First-principles data

## Pd4Ag3Ga in I4/mmm, #139, (100) facet, 10.4 Å thick layer
DFT (r2SCAN) results
mean nearest-neighbor separation: 2.649 Å
distance between the top and bottom atomic planes of the slab: 9.228 Å
minimum interatomic distance: 2.532 Å

## SrSnS2 in Cm, (010) surface, 8.8 Å film
hybrid DFT (HSE06) results
mean nearest-neighbor separation: 2.675 Å
distance between the top and bottom atomic planes of the slab: 5.881 Å
minimum interatomic distance: 2.536 Å

## PbTi2O5 in Pmmn, #59, (100) facet, 3.7 Å thick layer
hybrid DFT (HSE06) results
mean nearest-neighbor separation: 1.825 Å
distance between the top and bottom atomic planes of the slab: 3.201 Å
minimum interatomic distance: 1.721 Å

## Co3PdNi6 in P21/m, (010) surface, 3.5 Å film
DFT (PBEsol) results
mean nearest-neighbor separation: 2.344 Å
distance between the top and bottom atomic planes of the slab: 2.095 Å
minimum interatomic distance: 2.315 Å

## LiCaBi in Pnma, #62, (010) facet, 11.7 Å thick layer
DFT (PBEsol) results
mean nearest-neighbor separation: 2.900 Å
distance between the top and bottom atomic planes of the slab: 10.69 Å
minimum interatomic distance: 2.746 Å

## LaCN2F in P21/m, #11, (110) facet, 9.4 Å thick layer
hybrid DFT (HSE06) results
mean nearest-neighbor separation: 1.681 Å
distance between the top and bottom atomic planes of the slab: 8.907 Å
minimum interatomic distance: 1.209 Å

## MgGa in Cmcm, #63, (010) facet, 9.8 Å thick layer
DFT (r2SCAN) results
mean nearest-neighbor separation: 2.713 Å
distance between the top and bottom atomic planes of the slab: 7.332 Å
minimum interatomic distance: 2.643 Å

## zircon-type thulium orthovanadate, (110) facet, 5.0 Å thick layer
DFT (PBEsol) results
mean nearest-neighbor separation: 1.789 Å
distance between the top and bottom atomic planes of the slab: 4.511 Å
minimum interatomic distance: 1.683 Å

## ZrTa5Nb4 in P4/mmm, #123, (110) facet, 9.3 Å thick layer
DFT (r2SCAN) results
mean nearest-neighbor separation: 2.744 Å
distance between the top and bottom atomic planes of the slab: 7.232 Å
minimum interatomic distance: 2.648 Å

## ZrGaSe in P4/nmm, (100) surface, 3.7 Å film
DFT (r2SCAN) results
mean nearest-neighbor separation: 2.526 Å
distance between the top and bottom atomic planes of the slab: 3.408 Å
minimum interatomic distance: 2.374 Å

## ZrTiSn, (001)-oriented slab, thickness: approx. 8 Å, indexing: ordered cell, substitution: Pb for outermost Sn
DFT (PBEsol) results
mean nearest-neighbor separation: 2.797 Å
thickness excluding van der Waals radii: 4.690 Å
distance from a substituted site to the nearest host atom in the film: 2.797 Å

## SrRu2O6 in P-31m, #162, (11-20) facet, 10.5 Å thick layer
DFT (r2SCAN) results
mean nearest-neighbor separation: 1.929 Å
distance between the top and bottom atomic planes of the slab: 9.793 Å
minimum interatomic distance: 1.709 Å